First-principles data

1. Ba2CaWO6(001) deposited on Ge(110), fit 4: r²SCAN+rVV10 work of separation 1.04 J/m², shortest distance across 1.87 Å, interface dipole -3.02 eV
2. BaS(100) deposited on Na2S(110): r²SCAN+rVV10 work of separation 0.718 J/m², shortest distance across 2.86 Å, interface dipole -0.471 eV
3. cubic CdS(100) deposited on SrO(100): r²SCAN+rVV10 work of separation 0.831 J/m², shortest distance across 2.20 Å, interface dipole 1.68 eV
4. GdSb(100) deposited on Y2BiO2(001): r²SCAN+rVV10 work of separation 1.60 J/m², shortest distance across 3.08 Å, contact potential 0.0376 eV
5. cubic ZnS(110) deposited on RuSi(110): r²SCAN+rVV10 work of separation 1.38 J/m², shortest distance across 2.18 Å, interface dipole -0.720 eV
6. TmOI(001) deposited on Cu2ZnSnS4(001), fit 2: r²SCAN+rVV10 work of separation 0.349 J/m², shortest distance across 3.23 Å, interface dipole -0.802 eV
7. Cmcm YGe3(010) on Fm-3m Ir(110): r²SCAN+rVV10 work of separation 4.73 J/m², shortest distance across 2.35 Å, contact potential -0.0927 eV
8. Ca2SnO4(010) deposited on CeO2(111): r²SCAN+rVV10 work of separation 1.52 J/m², shortest distance across 2.07 Å, interface dipole 0.853 eV
9. B6As(10-11) deposited on RbO(011): r²SCAN+rVV10 work of separation 0.430 J/m², shortest distance across 3.43 Å, interface dipole 3.23 eV
10. P63/mmc Hf(0001) on P63/mmc Zr(0001): r²SCAN+rVV10 work of separation 4.09 J/m², shortest distance across 3.14 Å, contact potential 0.158 eV
11. CdTe(100) deposited on TeO2(101): r²SCAN+rVV10 work of separation 0.412 J/m², shortest distance across 2.21 Å, interface dipole 0.344 eV
12. C2/m Ni3Sn4(001) on Fddd Sc2Te3(001): r²SCAN+rVV10 (remark: this method failed a lab check: work of separation) work of separation 0.884 J/m²
13. R-3 ZnTiO3(0001) on R-3c CaCO3(0001): r²SCAN+rVV10 work of separation 1.24 J/m², shortest distance across 2.08 Å, interface dipole 1.73 eV
14. tetragonal YSi2(001) deposited on La2Si2O7(001): r²SCAN+rVV10 (remark: this method failed a lab check: work of separation) work of separation 0.757 J/m²
15. MgS(100) deposited on LiF(100): r²SCAN+rVV10 work of separation 0.300 J/m², shortest distance across 2.13 Å, interface dipole 1.60 eV
16. trigonal La2O3(0001) deposited on RuAl2(001): r²SCAN+rVV10 work of separation 1.33 J/m², shortest distance across 1.92 Å, interface dipole -1.87 eV